When SrCrC3I4 (C2/m) is calculated with r2SCAN+rVV10, the magnetic moment is 0.00 Bohr magnetons per atom.
When K$_{3}$Mo$_{6}$Te$_{6}$F (P$\bar{6}$m2, No. 187) is calculated with r2SCAN+rVV10, the magnetic moment is 0.00 Bohr magnetons per atom.
When LiSrP (P6$_{3}$/mmc, No. 194) is calculated with r2SCAN, the magnetic moment is 0.00 Bohr magnetons per atom.
When CaPbTeO6 (P312) is calculated with r2SCAN, the magnetic moment is 0.00 Bohr magnetons per atom.
When ordered KMgAs$_{0.5}$P$_{0.5}$ (P4/nmm, No. 129) is calculated with r2SCAN+rVV10, the magnetic moment is 0.00 Bohr magnetons per atom.
When HfTaTeI$_{7}$ (P2, No. 3) is calculated with r2SCAN+D4, the magnetic moment is 0.00 Bohr magnetons per atom.
When CuMnFeTe$_{3}$ (Imm2, No. 44) is calculated with r2SCAN, the magnetic moment is 0.00 Bohr magnetons per atom.
When AgInI$_{2}$ (I4/mcm, No. 140) is calculated with HSE06, the magnetic moment is 0.00 Bohr magnetons per atom.
We ran PBE on Tb$_{2}$Mo$_{4}$Al$_{3}$B$_{6}$ (R$\bar{3}$m, No. 166) (remark: 4f moments left out) and found that its magnetic moment is 0.00 Bohr magnetons per atom.
We ran r2SCAN+U+rVV10 on Fe(OH)Cl (Cmc2$_{1}$, No. 36) (remark: the magnetic order is undecided) and found that its magnetic moment is 1.00 Bohr magnetons per atom.
We ran r2SCAN on CuHg$_{3}$Te$_{4}$ (P$\bar{4}$3m, No. 215) and found that its magnetic moment is 0.00 Bohr magnetons per atom.
When δ-aluminium oxyhydroxide (Pmn2$_{1}$, No. 31) is calculated with optB86b-vdW, the magnetic moment is 0.00 Bohr magnetons per atom.
We ran r2SCAN+U on CoVF$_{9}$ (P1, No. 1) and found that its magnetic moment is 0.00 Bohr magnetons per atom.
When LiCuO (Cmme, No. 67) is calculated with r2SCAN, the magnetic moment is 0.00 Bohr magnetons per atom.
We ran r2SCAN on CuZn$_{2}$AlPo$_{4}$ (Pmn2$_{1}$, No. 31) and found that its magnetic moment is 0.00 Bohr magnetons per atom.
We ran r2SCAN+U on Fe$_{3}$GeO$_{6}$ (C2, No. 5) and found that its magnetic moment is 0.90 Bohr magnetons per atom.
We ran r2SCANh on MnH2 (Fm-3m, cubic) and found that its magnetic moment is 1.23 Bohr magnetons per atom.
When Na$_{2}$Li$_{4}$Si$_{2}$O$_{7}$ (C2, No. 5) is calculated with r2SCAN, the magnetic moment is 0.00 Bohr magnetons per atom.
We ran PBE on tetragonal tungsten disilicide and found that its magnetic moment is 0.00 Bohr magnetons per atom.
We ran r2SCAN+U on La2MnVO6 (P21/c) (remark: the magnetic order is undecided) and found that its magnetic moment is 0.60 Bohr magnetons per atom.
We ran PBE on lithium triborate (LiB$_{3}$O$_{5}$) (P2$_{1}$, No. 4) and found that its magnetic moment is 0.00 Bohr magnetons per atom.
When Li$_{2}$BaGeSe$_{4}$ (I$\bar{4}$2m, No. 121) is calculated with HSEsol, the magnetic moment is 0.00 Bohr magnetons per atom.
We ran HSEsol on Sr$_{2}$ThSe$_{4}$ (Cmmm, No. 65) and found that its magnetic moment is 0.00 Bohr magnetons per atom.
We ran r2SCAN on NiNbO$_{4}$ (I4$_{1}$md, No. 109) and found that its magnetic moment is 0.17 Bohr magnetons per atom.